Computed values

compound	space group	case	functional	remark	result
LaZnAuAg	R3m, No. 160	-	PBEsol	-	lowest optical phonon at the zone centre (negative if imaginary) 58.88 cm⁻¹; resistivity from phonons at 300 K (in the basal plane) 37.76 μΩ cm; resistivity from phonons at 300 K (along c) 116.8 μΩ cm; electron-phonon coupling constant λ 0.896; electrons' mean free path at 300 K 2.614 nm
Na2La4Ta2S11O	P1	at 4.5 GPa	PBEsol	-	lowest optical phonon at the zone centre (negative if imaginary) 45.78 cm⁻¹
AgGaSSe	R3m	-	r2SCAN+D3(BJ)	-	lowest optical phonon at the zone centre (negative if imaginary) -26.23 cm⁻¹
NiAl₅	I4/mcm, No. 140	-	PBEsol	-	lowest optical phonon at the zone centre (negative if imaginary) 126.0 cm⁻¹; resistivity from phonons at 300 K (in the basal plane) 16.12 μΩ cm; resistivity from phonons at 300 K (along c) 8.395 μΩ cm; electron-phonon coupling constant λ 0.245; electrons' mean free path at 300 K 14.92 nm
Be₃CdTe₄	P-43m, No. 215	-	WC	-	lowest optical phonon at the zone centre (negative if imaginary) 61.95 cm⁻¹
V3Mo5	P4/mmm	-	HSE06	-	lowest optical phonon at the zone centre (negative if imaginary) 64.68 cm⁻¹
strontium carbonate	Imm2, No. 44	-	LDA	-	lowest optical phonon at the zone centre (negative if imaginary) 82.31 cm⁻¹
BeCd₃Te₄	P3m1, No. 156	-	r²SCAN	-	lowest optical phonon at the zone centre (negative if imaginary) 23.78 cm⁻¹
RbGaH₄	F-43m, No. 216	+1% biaxial strain in the (111) plane, other dimensions held	PBEsol	-	lowest optical phonon at the zone centre (negative if imaginary) 75.88 cm⁻¹; mean electronic relative permittivity 2.786; long-wavelength refractive index (mean over directions) 1.669; birefringence (extraordinary less ordinary index) 0.001
MgSc₂Zr	P4/mmm, No. 123	-	r²SCAN	-	lowest optical phonon at the zone centre (negative if imaginary) 142.2 cm⁻¹
CsRbK₂Cd₄As₄	C2/m, No. 12	+2.4% uniaxial strain along [001]	MACE-MPA-0 (machine-learned potential)	-	lowest optical phonon at the zone centre (negative if imaginary) 34.98 cm⁻¹
LiTl₄Br₃I₂	C2/m, No. 12	-	r²SCAN	-	lowest optical phonon at the zone centre (negative if imaginary) -120.9 cm⁻¹; mean electronic relative permittivity 4.543; long-wavelength refractive index (mean over directions) 2.131
Zr₂TaRu₆Al₃	Cmmm, No. 65	-	PET-OMAD-S (machine-learned potential)	-	lowest optical phonon at the zone centre (negative if imaginary) 110.8 cm⁻¹
TiNbMoZn	P4mm	-1% uniaxial strain along [001]	r²SCAN	-	lowest optical phonon at the zone centre (negative if imaginary) 140.7 cm⁻¹
3R-tantalum disulphide	-	+2% biaxial strain in the (0001) plane, other dimensions held	rev-vdW-DF2	-	lowest optical phonon at the zone centre (negative if imaginary) 215.2 cm⁻¹
aluminium monosulfide	P6₃/mmc, No. 194	-	rVV10	-	lowest optical phonon at the zone centre (negative if imaginary) 27.24 cm⁻¹
PbSi3CGe3	Pmm2	-	PBEsol	-	lowest optical phonon at the zone centre (negative if imaginary) 77.33 cm⁻¹
K₂FeGeTe₄	I-42m, No. 121	-1% uniaxial strain along [001]	SevenNet-l3i5+D3(BJ) (machine-learned potential)	-	lowest optical phonon at the zone centre (negative if imaginary) 37.39 cm⁻¹
L21 Co₂MnGa	-	-	HSE12s	doubtful	lowest optical phonon at the zone centre (negative if imaginary) 166.3 cm⁻¹
AgHfNbO₅	C2/c, No. 15	-	PBEsol	-	lowest optical phonon at the zone centre (negative if imaginary) -45.48 cm⁻¹; mean electronic relative permittivity 4.406; long-wavelength refractive index (mean over directions) 2.099
HgZnSn₂Sb₄	I-4, No. 82	-	LDA	-	lowest optical phonon at the zone centre (negative if imaginary) 34.70 cm⁻¹
Hf₂Nb₂CN₃	P4/mmm, No. 123	-	SevenNet-0 (machine-learned potential)	-	lowest optical phonon at the zone centre (negative if imaginary) -89.19 cm⁻¹
WReS₄	P-6m2, No. 187	-	rVV10	-	lowest optical phonon at the zone centre (negative if imaginary) 25.63 cm⁻¹
hafnium trisulphide	P2₁/m, No. 11	+3% uniaxial strain along [100]	optB88-vdW	-	lowest optical phonon at the zone centre (negative if imaginary) 57.94 cm⁻¹